DFT results

Q: What does r²SCAN give for MgVO2 in Fd-3m, no. 227?
A: The mass per unit volume is 4.65 g/cc and the cohesive energy (E_coh) is 5.61 eV/atom.

Q: What does GGA-PBEsol give for KY4CoNi2C9 in Pmn21, no. 31?
A: The mass per unit volume is 4.74 g/cc, the E_compound − E_competing phases is 102 meV atom⁻¹ and the density of states at the Fermi energy is 0.28 per eV per atom.

Task: estimate the r²SCAN result for MnFe6CoRhPt in P4mm.
Answer: mass per unit volume 9.82 g/cc, E_compound − E_competing phases 52 meV atom⁻¹, cohesive energy (E_coh) 4.92 eV/atom and density of states at the Fermi energy 0.36 per eV per atom

Task: estimate the r²SCAN result for rhombohedral BaTiO3.
Answer: mass per unit volume 5.94 g/cc, E_compound − E_competing phases -41 meV atom⁻¹ and cohesive energy (E_coh) 6.46 eV/atom
When BaTiO3 (P4mm) is measured, the density is 5.9 g/cm³ (single crystal, given as specific gravity).

Q: What does r²SCAN give for ThCr2Si2-type YIr2Si2?
A: The mass per unit volume is 10.73 g/cc, the E_compound − E_competing phases is -95 meV atom⁻¹, the cohesive energy (E_coh) is 6.72 eV/atom and the density of states at the Fermi energy is 0.35 per eV per atom.

Task: estimate the r²SCAN result for NaYC3 in Pmmn, no. 59.
Answer: mass per unit volume 3.00 g/cc, E_compound − E_competing phases 150 meV atom⁻¹, cohesive energy (E_coh) 5.71 eV/atom and density of states at the Fermi energy 0.07 per eV per atom

Task: estimate the r²SCAN result for CaY3Si8 in P-4m2.
Answer: mass per unit volume 3.74 g/cc, E_compound − E_competing phases 66 meV atom⁻¹, cohesive energy (E_coh) 4.84 eV/atom and density of states at the Fermi energy 0.35 per eV per atom

Task: estimate the r²SCAN result for InZrTe in P4/nmm, no. 129.
Answer: mass per unit volume 7.59 g/cc, E_compound − E_competing phases 55 meV atom⁻¹, cohesive energy (E_coh) 4.15 eV/atom and density of states at the Fermi energy 0.50 per eV per atom

Q: What does r²SCAN give for Ti6Sn2O in P-3m1?
A: The mass per unit volume is 6.20 g/cc, the E_compound − E_competing phases is -26 meV atom⁻¹, the cohesive energy (E_coh) is 5.11 eV/atom and the density of states at the Fermi energy is 0.75 per eV per atom.

Q: What does r²SCAN+rVV10 give for Ta6CN2 in P-31m, no. 162?
A: The mass per unit volume is 15.49 g/cc, the E_compound − E_competing phases is 71 meV atom⁻¹, the cohesive energy (E_coh) is 8.38 eV/atom and the density of states at the Fermi energy is 0.40 per eV per atom.

Q: What does r²SCAN give for HfTi4C5 in I4/mmm, no. 139?
A: The mass per unit volume is 6.70 g/cc, the E_compound − E_competing phases is 41 meV atom⁻¹, the cohesive energy (E_coh) is 7.28 eV/atom and the density of states at the Fermi energy is 0.12 per eV per atom.

Task: estimate the r²SCAN result for Ta6AuIn in P4/mmm.
Answer: mass per unit volume 15.93 g/cc, E_compound − E_competing phases 75 meV atom⁻¹, cohesive energy (E_coh) 6.72 eV/atom and density of states at the Fermi energy 0.78 per eV per atom